{"formula": "one Hf atom on free-standing monolayer InSe with one Se vacancy in the upper face", "xc": "RPBE on r2SCAN+rVV10 geometries", "remark": "the same calculation in r2SCAN+rVV10 missed its lab check; may not be converged; the atom pulls one of the sheet's from its place; the highest hop lies on one face, not in the crossing", "energy relative to the free atom (at the transition state for passing through) [eV]": -3.42, "energy relative to an adatom on the pristine sheet (at the transition state for passing through) [eV]": 0.81}
{"formula": "lone bismuth adatom on suspended monolayer graphene with a subnanometre one-ring pore (six C atoms removed) whose 6 edge atoms are each capped by one fluorine atom", "xc": "RPBE on r2SCAN+rVV10 geometries", "remark": "the same calculation in r2SCAN+rVV10 missed its lab check; the highest hop lies on one face, not in the crossing", "energy relative to the free atom (at the transition state for passing through) [eV]": 1.41, "energy relative to an adatom on the pristine sheet (at the transition state for passing through) [eV]": 1.30}
{"formula": "one Ir adatom on free-standing monolayer 1H-MoS2 with a 21.8° pentagon-heptagon tilt boundary containing S-S bonds", "xc": "r2SCAN+rVV10", "remark": "this method missed its lab check; the path didn't fully converge", "energy relative to the free atom (at the transition state for passing through) [eV]": -5.77, "energy relative to bulk Ir (at the transition state for passing through) [eV]": 1.81, "energy relative to an adatom on the pristine sheet (at the transition state for passing through) [eV]": -2.57}
{"formula": "one Mn atom on free-standing monolayer 1T-PtSe2 with two Se vacancies, one in each face and as close as they can be", "xc": "HSE06+rVV10 on r2SCAN+rVV10 geometries", "remark": "the same calculation in r2SCAN+rVV10 missed its lab check", "energy relative to the free atom (at the transition state for passing through) [eV]": -3.09, "energy relative to an adatom on the pristine sheet (at the transition state for passing through) [eV]": -1.33}
{"formula": "one K atom on free-standing single-layer 1T-PtSe2 with one Pt atom removed", "xc": "rev-vdW-DF2 on r2SCAN+rVV10 geometries", "remark": "the same calculation in r2SCAN+rVV10 missed its lab check; the highest hop lies on one face, not in the crossing", "energy relative to the free atom (at the transition state for passing through) [eV]": -1.16, "energy relative to an adatom on the pristine sheet (at the transition state for passing through) [eV]": 0.63}
{"formula": "single Ru adatom on freestanding 1H-MoS2 monolayer with a vertical O_S + O_S substitutional pair", "xc": "rev-vdW-DF2 on r2SCAN+rVV10 geometries", "remark": "the same calculation in r2SCAN+rVV10 missed its lab check", "energy relative to the free atom (at the transition state for passing through) [eV]": -0.39, "energy relative to an adatom on the pristine sheet (at the transition state for passing through) [eV]": 2.80}
{"formula": "one Pd atom on free-standing graphene with a divacancy whose 4 rim atoms are replaced by N and O in turn", "xc": "RPBE on r2SCAN+rVV10 geometries", "remark": "the same calculation in r2SCAN+rVV10 missed its lab check; may not be converged", "energy relative to the free atom (at the transition state for passing through) [eV]": -0.17, "energy relative to an adatom on the pristine sheet (at the transition state for passing through) [eV]": 0.49}
{"formula": "one Ni atom on free-standing single-layer 1T-PtSe2 with one Pt atom removed", "xc": "RPBE on r2SCAN+rVV10 geometries", "remark": "the same calculation in r2SCAN+rVV10 missed its lab check", "energy relative to the free atom (at the transition state for passing through) [eV]": -2.83}
{"formula": "Ir adatom on a free-standing 1T-PtS2 monolayer with a nearest-neighbour S divacancy across the layer, one vacancy in the top and one in the bottom face", "xc": "RPBE on r2SCAN+rVV10 geometries", "remark": "the same calculation in r2SCAN+rVV10 missed its lab check; the empty opening is metastable", "energy relative to the free atom (at the transition state for passing through) [eV]": -2.80, "energy relative to an adatom on the pristine sheet (at the transition state for passing through) [eV]": 0.09}
{"formula": "one Ta atom on a free-standing pristine SnS2 monolayer with the octahedral 1T structure", "xc": "rev-vdW-DF2 on r2SCAN+rVV10 geometries", "remark": "the same calculation in r2SCAN+rVV10 missed its lab check; may not be converged", "energy relative to the free atom (at the transition state for passing through) [eV]": -5.87}
{"formula": "Zr on free-standing graphene with an O_4 divacancy (O substituting rim carbons)", "xc": "rev-vdW-DF2 on r2SCAN+rVV10 geometries", "remark": "the same calculation in r2SCAN+rVV10 missed its lab check", "energy relative to the free atom (at the transition state for passing through) [eV]": -4.36, "energy relative to an adatom on the pristine sheet (at the transition state for passing through) [eV]": -2.21}
{"formula": "one In atom on a free-standing pristine SnS2 monolayer with the octahedral 1T structure", "xc": "HSE06+rVV10 on r2SCAN+rVV10 geometries", "remark": "the same calculation in r2SCAN+rVV10 missed its lab check; may not be converged", "energy relative to the free atom (at the transition state for passing through) [eV]": 1.42}
{"formula": "Sr adatom on a free-standing 1T-SnS2 monolayer with a nearest-neighbour S divacancy across the layer, one vacancy in the top and one in the bottom face", "xc": "rev-vdW-DF2 on r2SCAN+rVV10 geometries", "remark": "the same calculation in r2SCAN+rVV10 missed its lab check; may not be converged", "energy relative to the free atom (at the transition state for passing through) [eV]": -2.60, "energy relative to an adatom on the pristine sheet (at the transition state for passing through) [eV]": 1.13}
{"formula": "one Fe atom on a free-standing pristine HfS2 monolayer with the octahedral 1T structure", "xc": "rev-vdW-DF2 on r2SCAN+rVV10 geometries", "remark": "the same calculation in r2SCAN+rVV10 missed its lab check; may not be converged", "energy relative to the free atom (at the transition state for passing through) [eV]": -0.99}
{"formula": "Al adatom on a free-standing h-BN monolayer with a 21.8° 5-7 grain boundary with N-N bonds", "xc": "RPBE on r2SCAN+rVV10 geometries", "remark": "the same calculation in r2SCAN+rVV10 missed its lab check; the highest hop lies on one face, not in the crossing", "energy relative to the free atom (at the transition state for passing through) [eV]": 0.30, "energy relative to an adatom on the pristine sheet (at the transition state for passing through) [eV]": 0.26}
{"formula": "one Ni atom on free-standing monolayer h-BN with a single B vacancy, at 6% biaxial tension", "xc": "r2SCAN+rVV10", "remark": "this method missed its lab check; the top is a crossing of two electronic states", "energy relative to the free atom (at the transition state for passing through) [eV]": -8.05, "energy relative to bulk Ni (at the transition state for passing through) [eV]": -3.20, "energy relative to an adatom on the pristine sheet (at the transition state for passing through) [eV]": -6.92}
{"formula": "one W atom on free-standing pristine monolayer 1H-WS2", "xc": "RPBE on r2SCAN+rVV10 geometries", "remark": "the same calculation in r2SCAN+rVV10 missed its lab check", "energy relative to the free atom (at the transition state for passing through) [eV]": 1.49}
{"formula": "single Sr atom on suspended single-layer 1H-MoS2 with one V_S in the top face", "xc": "RPBE on r2SCAN+rVV10 geometries", "remark": "the same calculation in r2SCAN+rVV10 missed its lab check; an electronic state is unsure", "energy relative to the free atom (at the transition state for passing through) [eV]": 6.00, "energy relative to an adatom on the pristine sheet (at the transition state for passing through) [eV]": 6.55}
{"formula": "isolated Ti atom on defective free-standing ML GaS (one V_S, upper face)", "xc": "rev-vdW-DF2 on r2SCAN+rVV10 geometries", "remark": "the same calculation in r2SCAN+rVV10 missed its lab check", "energy relative to the free atom (at the transition state for passing through) [eV]": -2.39, "energy relative to an adatom on the pristine sheet (at the transition state for passing through) [eV]": -0.97}
{"formula": "single Ag adatom on suspended graphene with a Stone–Wales (55-77) defect", "xc": "r2SCAN+rVV10", "remark": "this method missed its lab check; the atom heals the defect", "energy relative to the free atom (at the transition state for passing through) [eV]": 5.03, "energy relative to bulk Ag (at the transition state for passing through) [eV]": 8.20, "energy relative to an adatom on the pristine sheet (at the transition state for passing through) [eV]": 5.31}
{"formula": "one Ti atom on free-standing monolayer graphene with a single C vacancy at 4% biaxial stretching", "xc": "rev-vdW-DF2 on r2SCAN+rVV10 geometries", "remark": "the same calculation in r2SCAN+rVV10 missed its lab check; the saddle is unconfirmed", "energy relative to the free atom (at the transition state for passing through) [eV]": -6.31, "energy relative to an adatom on the pristine sheet (at the transition state for passing through) [eV]": -4.13}
{"formula": "isolated Y atom on defective free-standing ML GaS (one V_S, upper face)", "xc": "HSE06+rVV10 on r2SCAN+rVV10 geometries", "remark": "the same calculation in r2SCAN+rVV10 missed its lab check; may not be converged; the highest hop lies on one face, not in the crossing", "energy relative to the free atom (at the transition state for passing through) [eV]": -2.81, "energy relative to an adatom on the pristine sheet (at the transition state for passing through) [eV]": -1.12}
{"formula": "one Mg atom on free-standing monolayer 1T-HfS2 with one S vacancy in the upper face", "xc": "HSE06+rVV10 on r2SCAN+rVV10 geometries", "remark": "the same calculation in r2SCAN+rVV10 missed its lab check; may not be converged", "energy relative to the free atom (at the transition state for passing through) [eV]": 1.51, "energy relative to an adatom on the pristine sheet (at the transition state for passing through) [eV]": 2.70}
{"formula": "one Ta atom on free-standing pristine monolayer 1H-WS2", "xc": "RPBE on r2SCAN+rVV10 geometries", "remark": "the same calculation in r2SCAN+rVV10 missed its lab check", "energy relative to the free atom (at the transition state for passing through) [eV]": 0.82}